{"formula": "zircon-type hafnium silicate", "case": "aluminum at the silicon position neighboring lanthanum at the hafnium position, spin-1/2 center with charge -1 and roughly C1 symmetry", "xc": "r²SCAN on HSE06 geometries", "total spin-up minus spin-down population of the Al atoms [electrons]": -0.01, "total spin-up minus spin-down population of the Hf atoms [electrons]": -0.02, "total spin-up minus spin-down population of the La atoms [electrons]": 0.01, "total spin-up minus spin-down population of the O atoms [electrons]": 1.02, "total spin-up minus spin-down population of the Si atoms [electrons]": 0.00}
{"formula": "amorphous In-Ga-Zn oxide (In:Ga:Zn = 2:1:2)", "case": "In atom (bonded to 5 O; to 6 O without the defect; 2.45 Å from the defect) at an O vacancy (charge 0; the missing O was bonded to 2 In and 2 Ga; nearest metals In at 1.9 Å, Ga at 2.1 Å, Ga at 2.2 Å, In at 2.4 Å and Zn at 2.9 Å)", "xc": "HSE06 on r²SCAN geometries", "remark": "such values missed their lab check, which had only other elements; a learned potential made the glass; it may ionize in a larger cell", "C_Q(¹¹⁵In) [MHz]": 249}
{"formula": "short-circuited capacitor of tetragonal P4mm PbZr0.5Ti0.5O3(001) with TiN(001) electrodes", "case": "16 cation planes thick, ending in (Zr,Ti)O2 below and PbO above, ordered alloy, rock-salt TiN strained to fit the film, abrupt single-domain model, polarized toward the top interface, planes counted from the interface that the polarization points away from", "xc": "r²SCAN+rVV10", "remark": "not checked against measurements; the electrode is strained by up to 5.5%", "out-of-plane polar cation–anion displacement δ_z in cation plane 7 [Å]": 0.36, "out-of-plane polar cation–anion displacement δ_z in cation plane 8 [Å]": 0.49, "out-of-plane polar cation–anion displacement δ_z in cation plane 9 [Å]": 0.36, "out-of-plane polar cation–anion displacement δ_z in cation plane 10 [Å]": 0.49, "out-of-plane polar cation–anion displacement δ_z in cation plane 11 [Å]": 0.36, "out-of-plane polar cation–anion displacement δ_z in cation plane 12 [Å]": 0.49}
{"formula": "precursor complex in the gas-phase ligand metathesis of InCl3 with BBr3 giving InBrCl2 and BBr2Cl", "case": "S = 0", "xc": "ωB97X-D3(BJ)", "B–Cl distance (bond formed in the reaction) [Å]": 4.28, "B–Cl Mayer BO (bond made in the reaction)": 0.00}
{"formula": "an intermediate of the gas-phase silylation Ir(EtCp)(CO)2 + SiH4 → Ir(SiH3)(CO)2 + EtCpH", "case": "singlet, whose only reacting bonds are the old Ir-C and the new Ir-Si; EtCpH: 1-ethylcyclopentadiene", "xc": "ωB97X-D3(BJ)", "Ir-C internuclear distance for the bond broken in going from reactants to products [Å]": 2.19, "MBO of the Ir–C bond that breaks in the reaction": 1.12, "H-Si internuclear distance for the bond broken in going from reactants to products [Å]": 2.55, "MBO of the H–Si bond that breaks in the reaction": 0.08, "Ir–Si distance (bond formed in the reaction) [Å]": 2.33, "Ir–Si Mayer BO (bond made in the reaction)": 0.94}
{"formula": "hexagonal lanthanum oxide", "case": "cobalt at the lanthanum position", "xc": "HSE06", "remark": "less sure for a partly filled d or f shell; r2SCAN misplaces the host's 4f levels; the host's gap may be too narrow; this method missed its lab check", "(-1/-2) double acceptor level above the valence band [eV]": 4.17, "(-1/-2) double acceptor level below the conduction band [eV]": 1.07, "(-2/-3) triple acceptor level above the valence band [eV]": 4.86, "(-2/-3) triple acceptor level below the conduction band [eV]": 0.37}
{"formula": "ZrCl4 adsorbed on α-cristobalite SiO2(101) with 4.9 OCH3 per nm²", "case": "coverage 0.61 per nm², intact", "xc": "rev-vdW-DF2//r²SCAN+rVV10", "remark": "not checked against measurements; distant slab atoms move, so it may depend on the cell's size", "electronic adsorption energy ΔE_ads, exothermic negative [eV]": -0.75}
{"formula": "a Ge dangling bond (backed by three O) near the interface of nitrided GeO2 on Ge(001)", "case": "5.1 Å into the amorphous GeO2 from interface 1, total charge 0, reaction: Ge• + H2O → Ge-OH + H", "xc": "HISS + transition-state theory with a kT/h prefactor", "remark": "one path at one site in one model; the released atom ends up bonded, not free; an end point may not be fully relaxed; more than one step, with one saddle converged; not checked against measurements", "base-10 logarithm of the zero-point-corrected forward rate in s⁻¹ at 125 °C": -6.8, "base-10 logarithm of the zero-point-corrected forward rate in s⁻¹ at 400 °C": 1.5}
{"formula": "diamond-cubic Ge", "sg": "Fd-3m", "case": "Co on Ge's site, at the measured lattice, charge 0, spin 1/2, about C3v symmetry, nucleus: Co with 4 Ge at 2.35 to 2.38 Å, part of the defect and with the most spin", "xc": "PBEsol on HSE06 geometries", "remark": "not checked against measurements; another electronic state than HSE06's; may be spin-contaminated", "⁵⁹Co nuclear quadrupole coupling constant [MHz]": -25.1}
{"formula": "amorphous In-Ga-Zn oxide (In:Ga:Zn = 2:1:3)", "case": "Zn atom (neighbours O at 1.88, 1.89 and 1.91 Å; nearest metal Ga at 3.20 Å; 2.55 Å from the defect) at an O vacancy (charge +2; the missing O was bonded to 1 Ga and 3 Zn; nearest metals Zn at 2.3 Å, Zn at 2.4 Å, Zn at 2.6 Å, Ga at 3.0 Å and Zn at 3.4 Å)", "xc": "r²SCAN ΔSCF", "remark": "not checked against measurements; a learned potential made the glass; without the cell's charged background, about 0.2 eV higher per unit of positive charge", "ΔBE(Zn 2p) relative to the Zn mean in the defect-free film [eV]": 0.75}
{"formula": "Ta2C", "sg": "P-3m1", "case": "Cl migration by the interstitial mechanism, at rest Cl takes a site of C and pushes that atom out, at the highest saddle for diffusion in three dimensions, Cl next to 6 Ta and 1 C, host C displaced off the lattice sites", "xc": "r²SCAN", "Bader charge on Cl [e]": -1.31, "Cl Bader volume [Å3]": 14.2}
{"formula": "substitutional Ni on the Al site at the Σ3 (111)[1-10] symmetric tilt grain boundary of CsCl-type IrAl", "case": "most open Al substitutional site, solute coverage 1/0.62 nm⁻²", "xc": "r²SCAN", "remark": "not checked against measurements", "energy change on moving the solute from a substitutional site in bulk IrAl to the segregation site [eV]": 0.68}
{"formula": "a-In–Ga–Zn–O with cation ratio In:Ga:Zn = 5:1:3", "case": "O atom (neighbours Ga at 1.81 Å (which has 4 O), In at 2.10 Å (5 O), In at 2.16 Å (6 O)), pristine, quenched model 5, 1 eV broadening, energies calibrated against the measured ZnO peak", "xc": "r²SCAN with half a core hole", "remark": "such values missed their lab check; a learned potential made the glass", "rising-edge energy at 0.25 Mb in the O K-edge absorption spectrum [eV]": 531.90, "center of gravity of the O K-edge absorption from 528 to 548 eV [eV]": 538.94, "energy position of peak 1 of 3 in the O K-edge X-ray absorption near-edge structure [eV]": 533.9, "O K-edge XAS peak position (peak 2 of 3) [eV]": 537.8, "O K-edge XANES peak position (peak 3 of 3) [eV]": 545.2}
{"formula": "atomic Al on a single HfSe2 sheet (1T polytype, isolated adatom)", "xc": "r²SCAN+rVV10", "remark": "this method missed its lab check on barriers; may depend on the cell and k-mesh", "E_a for hopping along the fast-diffusion direction [eV]": 0.174}
{"formula": "Bi diffusing along the Σ11 (113)[1-10] STGB of fcc Cu", "xc": "RPBE", "remark": "the same calculation in r2SCAN missed its lab check", "diffusion activation energy along [1-10], including any defect formation [eV]": 1.09, "diffusion activation energy along [33-2], including any defect formation [eV]": 1.25, "minimum activation energy over directions, referenced to bulk diffusion [eV]": -0.17, "E_a,gb(min) − E_a,bulk + ΔE_seg [eV]": -0.67}
{"formula": "the gas-phase oxidative addition MoBr4 + CH3OH → MoH(CH3O)Br4", "xc": "ωB97M-V//ωB97X-D3(BJ)", "remark": "this method missed its lab check on transition metals' reaction enthalpies", "ΔH_rxn at 298 K [kJ mol⁻¹]": 120.8, "Δ_rG(100 °C, 1 bar) [kJ mol⁻¹]": 178.7, "Δ_rG(200 °C, 1 bar) [kJ mol⁻¹]": 194.1, "Δ_rG(300 °C, 1 bar) [kJ mol⁻¹]": 209.1, "Δ_rG(400 °C, 1 bar) [kJ mol⁻¹]": 224.0}
{"formula": "layered hexagonal (held flat) AlN with Mg on 12.5% of the cation sites and Zr on 12.5% of the cation sites, with the dopants filling whole columns along c", "case": "fully relaxed Al36Mg6Zr6N48 supercell", "xc": "HSE06 on r²SCAN+rVV10 geometries", "remark": "not checked against measurements", "valence-band maximum relative to that of the wurtzite phase, aligned at the anions [eV]": 1.05, "conduction band minimum relative to that of the wurtzite phase, anion-aligned [eV]": -0.34}
{"formula": "CH3CNHCH2 adsorbate on the Co/Si-terminated CoSi2(110) facet", "xc": "RPBE//rev-vdW-DF2", "remark": "the same calculation in rev-vdW-DF2 missed its lab check", "ΔE_f (vs. CH4(g), NH3(g), H2(g)) [eV]": 3.89}
{"formula": "cubic yttrium oxide", "sg": "Ia-3", "case": "calcium at the yttrium position, charge 0, spin 1/2, on the Y site with 6 O at a mean 2.28 Å, about C1 symmetry, nucleus: Y with 6 O at 2.22 to 2.31 Å, 2.3 Å from the atom with the most spin", "xc": "DD-PBE0 on HSE06 geometries", "remark": "a lower, rearranged state exists; the isotropic part lacks core polarization", "A_iso(⁸⁹Y) [MHz]": 7.54, "⁸⁹Y dipolar hyperfine coupling constant T (A∥ = A_iso + 2T) [MHz]": -0.28}
{"formula": "a-Ga2O3", "case": "Ga atom (neighbours O at 1.90, 2.01, 2.01, 2.05 and 2.18 Å; H at 1.73 Å; nearest metal Ga at 2.96 Å; 1.73 Å from the defect) at an O vacancy with one H 3.4 Å away (charge 0; as H on metal; the missing O was bonded to 3 Ga; the metals nearest to the vacant site are Ga at 2.2 Å, Ga at 2.4 Å, Ga at 2.6 Å, Ga at 3.1 Å and Ga at 3.3 Å)", "xc": "HSE06 on r²SCAN geometries", "remark": "not checked against measurements; a learned potential made the glass; this method's Ga and In couplings were 30 to 70% too small in two measured radicals; the isotropic part lacks core polarization; this form is never the stable one in HSE06", "isotropic hyperfine parameter for ⁶⁹Ga [MHz]": 37.5, "smallest-magnitude principal component of the ⁶⁹Ga HFC tensor [MHz]": 35.3, "⁶⁹Ga hyperfine principal value (intermediate in magnitude) [MHz]": 35.5, "gallium-69 principal hyperfine parameter A of largest magnitude [MHz]": 41.6}
{"formula": "ScF3 (100) facet at its site of sixfold coordination", "case": "reaction Sc* + F* + SiI4(g) → ScI* + SiFI3(g) at a top Sc atom (originally bonded to 6 F), periodic surface cell, 1.62 nm² in area", "xc": "RPBE//r²SCAN+rVV10", "remark": "not checked against measurements", "ligand uptake energy (negative = exothermic) [eV]": 0.46}
{"formula": "gaseous Ca(O2CH)", "case": "name: (formato)calcium", "xc": "binary-encounter-Bethe (BEB) theory on Hartree-Fock orbitals with an ωB97M-V threshold", "remark": "this method missed its lab check", "total electron ionization (EI) cross-section maximum [Å²]": 8.29}
{"formula": "AlHF(ads) on Ni2Al3(10-11) with Al termination", "xc": "rev-vdW-DF2", "nearest-neighbor distance from adsorbate Al to surface Al [Å]": 2.68, "smallest bond length between H of the adsorbate and Al of the surface [Å]": 1.73, "Al–F bond distance in the adsorbate [Å]": 1.68, "Al–H bond distance in the adsorbate [Å]": 1.76}
{"formula": "Nb diffusion in bulk fcc Ir", "xc": "r²SCAN", "remark": "this method missed its lab check", "activation energy for diffusion (including any defect formation energy) [eV]": 4.36}